Computed values

Compound; Space group; Case; Theory; Result
ScMn2Al5; I4/mmm; (100) surface, 7.8 Å film; DFT-r2SCAN; calculated energy band gap 0.00 eV
CoPt2Ni2; R3m, rhombohedral; neutral Pt vacancy (next to 3 Ni and 9 Pt), 35-atom cell, from the pure elements; MACE-MPA-0 (machine-learned potential); E_f 1.12 eV
Co2NiPtCu6; Pm, monoclinic; -; PET-OMat-S (machine-learned potential); average volume per atom 12.0 A^3/atom
ScNbO4; C2/m; (110) surface, 11.1 Å film; DFT-HSE06; E_vac − E_VBM 7.99 eV
CsAu3S2; P-3m1, trigonal; neutral Au-on-S antisite defect, 36-atom cell, from the pure elements; DFT-r2SCAN; E_f 2.57 eV
Cd3Se2Te; Imm2; (010) surface, 6.6 Å film; DFT-HSE06; E_vac − E_VBM 5.75 eV
ordered HfSe1.5Te0.5; C2/m, monoclinic; neutral Se vacancy (site 1 of 3), 24-atom cell; DFT-PBEsol; electronic DOS in a window of about ±0.4 eV centered on the Fermi energy 0.363 states/eV per atom
RhInBi; F-43m, cubic; (110) surface, 20.5 Å film; HSE12; calculated energy band gap 0.00 eV